Calculated properties

- Co₂SnZn (P4/mmm): r2SCAN formation energy 0.13 eV/atom
- InIr₂Mg₈ (C2/m): r2SCAN interband ε2 (0.5 eV) 105, interband ε2 (0.75 eV) 62, interband ε2 (1 eV) 36, interband ε2 (1.25 eV) 35, interband ε2 (1.5 eV) 29, interband ε2 (2 eV) 17